{"compound": "the gas-phase reaction CH2CHCHCO → CH2CHCH + CO", "method": "RPBE//PBE0-D3(BJ)", "remark": "not checked against measurements; a species has a lower, rearranged form", "enthalpy of reaction at 298 K [kJ/mol]": 276.1}
{"compound": "homogeneous gas reaction in which AlH(CH3)2 and SiCl4 swap ligands to yield AlH(CH3)Cl and SiCl3CH3", "method": "PBE0-D3(BJ)//ωB97X-D3(BJ)", "remark": "not checked against measurements", "ΔH_rxn at 298 K [kJ/mol]": -100.0}
{"compound": "gas-phase reaction Hf(iPr)(NMe2)3 → HfH(NMe2)3 + propene", "method": "ωB97M-V//PBE0-D3(BJ)", "remark": "not checked against measurements", "enthalpy of reaction at 298 K [kJ/mol]": 96.4, "Gibbs free energy change of the reaction at 298 K and 1 bar [kJ/mol]": 47, "Gibbs free energy change of the reaction at 500 K and 1 bar [kJ/mol]": 12, "Gibbs free energy change of the reaction at 700 K and 1 bar [kJ/mol]": -24}
{"compound": "gas-phase reaction LaF3 + NH3 → LaF2(NH2) + HF", "method": "r2SCAN-D4//PBE0-D3(BJ)", "remark": "not checked against measurements", "enthalpy of reaction at 298 K [kJ/mol]": 144.9}
{"compound": "gas-phase reaction WCl5 → WCl4 + Cl", "method": "optB88-vdW//PBE0-D3(BJ)", "remark": "spin-orbit coupling is treated only roughly", "enthalpy of reaction at 298 K [kJ/mol]": 297.5}
{"compound": "abstraction reaction Zn(C2H5)2 + H → Zn(CH3CH)(C2H5) + H2 in the gas phase", "method": "ωB97M-V//ωB97X-D3(BJ)", "ΔH_rxn at 298 K [kJ/mol]": -34.9, "Gibbs free energy change for the reaction at 100 °C and 1 bar [kJ/mol]": -47.2, "Gibbs free energy change for the reaction at 200 °C and 1 bar [kJ/mol]": -50.6, "Gibbs free energy change for the reaction at 300 °C and 1 bar [kJ/mol]": -54.0, "Gibbs free energy change for the reaction at 400 °C and 1 bar [kJ/mol]": -57.4}
{"compound": "the gas-phase ligand exchange TiI4 + BCl3 → TiClI3 + BCl2I", "method": "PBE0-D3(BJ)//ωB97X-D3(BJ)", "remark": "not checked against measurements", "ΔH_rxn at 298 K [kJ/mol]": 19.1}
{"compound": "gas-phase reaction HfCp2Me2 + HF → HfCpMe2F + CpH", "method": "ωB97M(2)//PBE0-D3(BJ)", "remark": "not checked against measurements", "enthalpy of reaction at 298 K [kJ/mol]": -9.5}